{"formula": "ordered AlP₀.₂As₀.₄Sb₀.₄", "sg": "Imm2", "xc": "PET-OMat-S (machine-learned potential)", "remark": "without LO-TO splitting", "highest-frequency Γ mode without LO–TO splitting [cm⁻¹]": 404}
{"formula": "Hf₂Ta₂Al₃", "sg": "P6/mmm", "xc": "PET-OMat-S (machine-learned potential)", "remark": "without LO-TO splitting", "highest-frequency Γ mode without LO–TO splitting [cm⁻¹]": 470}
{"formula": "B19 MoIr", "case": "-3% uniaxial strain along [001]", "xc": "HSE06", "remark": "without LO-TO splitting", "highest-frequency Γ mode without LO–TO splitting [cm⁻¹]": 249}
{"formula": "Sr₂CP₂BrI", "sg": "Cm", "xc": "r²SCAN", "remark": "without LO-TO splitting", "highest-frequency Γ mode without LO–TO splitting [cm⁻¹]": 1302}